First-principles data

Crystal; Case; Functional; Remark; Result
amorphous HfO2 with 6.7×10¹⁴ OH/cm²; "reaction O-H* + Hf(MeCp)2Me(OMe) → O-Hf(MeCp)2Me* + MeOH (Hf(MeCp)2Me(OMe) = methoxo(methyl)bis(methylcyclopentadienyl)hafnium) at a full inhibitor layer of ethanol (bound by EtOH + OH* → C2H5O* + H2O; 5.9 per nm²), 1.19 nm² cell, gas at 10 Pa"; transition-state theory on rev-vdW-DF2//r2SCAN+rVV10; "not checked against measurements; a surface atom is drawn up, over an unknown barrier; an unconfirmed saddle; one patch of a glass that a learned potential made; with estimated vibrations"; "Arrhenius activation energy of the reaction from the adsorbed state at 250 °C 2.78 eV; log10 of the surface reaction rate constant relative to the adsorbed state, k in s⁻¹, T = 250 °C -16.0; log10 of the reverse rate constant in s⁻¹ at 250 °C 5.0; log10 of the reactive sticking coefficient at 250 °C -28.9"
α-cristobalite SiO2(101) (Si-H coverage 4.9 nm⁻²); reaction Mo(CO)6 → Mo(CO)5* + CO, 1.63 nm² cell, gas at 10 Pa; transition-state theory on optB88-vdW//r2SCAN+rVV10; not checked against measurements; common logarithm of k_des in s⁻¹ for the volatile product at 250 °C 13.0
pristine Ru(0001); "reaction Ru(EtCp)2 → C14H17Ru* + H* (by C-H scission; Ru(EtCp)2 = bis(ethylcyclopentadienyl)ruthenium) at a full inhibitor layer of CF3C2H4SH (bound by CF3C2H4SH → C3H4SF3* + ½ H2; 5.7 per nm²), less one molecule per cell,, 1.57 nm² cell, gas at 10 Pa"; transition-state theory on optB88-vdW//r2SCAN+rVV10; "not checked against measurements; the reference layer relaxed to a lower form; with estimated vibrations"; "Arrhenius activation energy of the reaction from the adsorbed state at 250 °C 1.56 eV; log10 of the surface reaction rate constant relative to the adsorbed state, k in s⁻¹, T = 250 °C -2.2; log10 of the reverse rate constant in s⁻¹ at 250 °C 9.5; log10 of the reactive sticking coefficient at 250 °C -12.4"
pristine (100) surface of TiN; "reaction C2H5S* → C2H5* + S* at a full inhibitor layer of diethyl sulfide (bound by Et2S → C2H5S* + C2H5*; 2.2 per nm²), 1.78 nm² cell"; r2SCAN+rVV10; the reference surface relaxed to a lower form; "S–C separation at the saddle point for the bond that breaks 2.71 angstrom; lower limit of the transition-state imaginary frequency 282 cm⁻¹; zero-point energy (ZPE) correction to the activation barrier -0.09 eV"
pristine Cu(111); "reaction Ru(EtCp)2 → Ru(EtCp)* + EtCp* (Ru(EtCp)2 = bis(ethylcyclopentadienyl)ruthenium) at a full inhibitor layer of octylphosphonic acid (bound by OctPO3H2 → PC8H18O3* + ½ H2; 5.4 per nm²), 1.48 nm² cell"; optB88-vdW//r2SCAN+rVV10; "not checked against measurements; a surface atom is drawn up, over an unknown barrier; from a constrained structure, not a true saddle; the inhibitors move aside, over an unknown barrier"; "ETS relative to the separated reactants 8.32 eV; Ea from the adsorbed state 8.96 eV"
pristine W(110); "reaction AlEt3 → AlEt2* + Et* (AlEt3 = triethylaluminium) at a full inhibitor layer of aniline (bound by aniline → C6H6N* + ½ H2; 2.7 per nm²), less one molecule per cell,, 1.48 nm² cell"; rev-vdW-DF2//r2SCAN+rVV10; not checked against measurements; "ETS relative to the separated reactants -1.39 eV; Ea from the adsorbed state 0.32 eV; inhibitor-induced shift in transition-state energy (inhibited minus uninhibited surface, each at its best site) 0.87 eV; adsorbed-product state energy with respect to the isolated reactants -1.87 eV"
amorphous Al2O3 with 7.2×10¹⁴ OH/cm²; "reaction O-H* + MoO2(acac)2 → O-MoO2(acac)* + Hacac (MoO2(acac)2 = bis(acetylacetonato)dioxomolybdenum) at a full inhibitor layer of acetylacetone (enol) (bound by Hacac + OH* → C5H7O2* + H2O; 3.6 per nm²), less one molecule per cell,, 1.11 nm² cell, gas at 10 Pa"; transition-state theory on HSE06-D3(BJ)//r2SCAN+rVV10; "not checked against measurements; crowded by its periodic images; from a constrained structure, not a true saddle; one patch of a glass that a learned potential made; the inhibitors move aside, over an unknown barrier; the slab has a lower form; the top may be a constrained point on the way into the layer; with estimated vibrations"; "Arrhenius activation energy of the reaction from the adsorbed state at 250 °C 1.15 eV; log10 of the surface reaction rate constant relative to the adsorbed state, k in s⁻¹, T = 250 °C -1.1"
β-Si3N4(0001) with 6.0 OH and 6.0 NH per nm², carrying the product of O-H* + RuCpEt(CO)2 → O-Ru(C5H5)(CO)2* + C2H6; H2 adsorbed, 1.50 nm² cell, gas at 10 Pa; transition-state theory on optB88-vdW//r2SCAN+rVV10; "not checked against measurements; the slab has a lower form"; log10 of the fractional coverage of physisorbed or chemisorbed intact molecules in equilibrium with the gas at 250 °C, not counting reactions -7.5
pristine Co(0001); "reaction C6H17N2Si* → CH2* + C5H15N2Si* at a full inhibitor layer of bis(dimethylamino)dimethylsilane (bound by SiMe2(NMe2)2 → SiC6H17N2* + ½ H2; 0.7 per nm²), 1.47 nm² cell"; transition-state theory on r2SCAN+rVV10; "this method missed its lab check on layers' densities and losses; faster ways of decomposing weren't searched; the product can fall back, so it assumes a further step that takes 1 s; the products may lie far above their lowest places; with estimated vibrations"; "log10 of net reaction events per site per second at 150 °C, disregarding competing reactions -1.4; log10 of net reaction events per site per second at 250 °C, disregarding competing reactions -1.2; log10 of net reaction events per site per second at 350 °C, disregarding competing reactions -1.1; log10 of net reaction events per site per second at 450 °C, disregarding competing reactions -1.1"
Si(100)-(2×1), with one H on each dimer atom, carrying the product of Ru(PhEt)(Et-chd) → Ru(PhEt)* + Et-chd; H2 adsorbed, 1.18 nm² cell; rev-vdW-DF2//r2SCAN+rVV10; "not checked against measurements; the precursor's own reaction is doubtful"; adsorption energy of the intact molecule, negative when bound -0.09 eV